{"compound": "Al", "space_group": "Fm-3m", "system": "Co randomly substituted for Al, 12.0 for every 100 sites of the host lattice, starting from ferromagnetic order", "method": "DFT (PBEsol)", "density of states at the Fermi level [states/(eV atom)]": 0.42}
{"compound": "AlRu", "space_group": "Pm-3m", "system": "Sn randomly substituted for Al, c = 25.0/100 per lattice site, or 50% relative to Al sites only", "method": "DFT (PBEsol)", "density of states at the Fermi level [states/(eV atom)]": 0.50}
{"compound": "ScAl₃", "space_group": "Pm-3m", "system": "Ti randomly substituted for Sc, c = 2.9/100 per lattice site, or 12% relative to Sc sites only", "method": "DFT (PBEsol)", "density of states at the Fermi level [states/(eV atom)]": 0.33}
{"compound": "Mo", "space_group": "Im-3m", "system": "Sn randomly substituted for Mo, N_defects/N_sites = 3.0/100", "method": "DFT (PBEsol)", "density of states at the Fermi level [states/(eV atom)]": 0.56}
{"compound": "Re", "space_group": "P6₃/mmc", "system": "suspended (0001)-oriented film, 2.23 nm in thickness,, number of atomic layers N = 10", "method": "PBEsol + non-self-consistent spin-orbit coupling on rescaled r2SCAN geometries", "density of states at the Fermi level [states/(eV atom)]": 0.669}